tantalum monoarsenide (TaAs) (No. 109), freestanding (001) thin film (t = 1.17 nm), thickness: 8 atomic layers, termination: asymmetric (Ta on top), adsorbate: N (ordered, top side only), coverage: 8.4 atoms/nm²
functional: r2SCAN meta-GGA
z(N) − z(highest film atom): 0.96 Å
shortest N–Ta adsorbate–substrate distance: 1.97 Å